HfO2 in Pca21, Mg on Hf's site next to Sc on Hf's site, in its lowest form at each charge / HSE06 (remark: the pair may not be bound; not checked against measurements) / lowest of the three principal elastic dipole components, charge -3, Fermi level pinned to the VBM (positive = lattice dilation): 0.3 eV / P2 (principal elastic dipole components ordered P1 ≤ P2 ≤ P3, positive = expansive), q = -3, EF = E_VBM: 8.4 eV / largest elastic dipole eigenvalue at charge -3, Fermi energy at the valence-band maximum (positive if the lattice expands): 10.4 eV
4H-carborundum, boron–magnesium defect pair (B_{Si}–Mg_{Si}), lowest formation energy configuration for each q / r²SCAN (remark: the spin is unsure; not checked against measurements) / lowest principal elastic dipole moment at charge 0 (positive sign: defect expands the lattice): -1.1 eV / intermediate eigenvalue of the elastic dipole tensor in charge state 0 (positive for lattice expansion): 1.0 eV / largest principal value of the elastic dipole tensor in charge state 0 (positive for lattice expansion): 3.4 eV